Calculated properties

Within r²SCAN+rVV10, the etch step (*N)3Si(NH2) + HCl(g) → (*N)3SiCl + NH3(g) (HCl replacing NH2) on amorphous Si<sub>3</sub>N<sub>4</sub> slab bearing 4.3 NH<sub>2</sub> and 4.3 NH per square nanometer of surface (scission of the 1.73 Å bond at the Si with starting Si-N bonds of 1.73, 1.73, 1.79 and 1.79 Å, in-plane cell area 1.16 nm²) (remark: one patch of a glass that a learned potential made; one site of one small amorphous model; the saddle covers only a later part of the step; the surface is metastable, as it has a lower form) is found to have a zero-point correction to the transition-state energy (relative to the separated reactants) of 0.15 eV. The reaction In-O + H2 → In-H + H-O of one molecule with one In-O bond in InGaZnO<sub>4</sub> in the amorphous state (a single bond of length 2.2 Å selected for low TS energy, target In bound to 5 O, departing O bound to 2 Zn plus 2 In at 103°, 104° and 105° from the bond) was studied in r²SCAN+rVV10 (remark: a learned potential made the glass; other bonds change too; reducing the cations instead may be far more favourable; rough, as the saddle's unstable mode wasn't resolved; includes a lasting rearrangement of the glass), where its zero-point correction to the transition-state energy (relative to the free gas and the empty glass) equals 0.15 eV.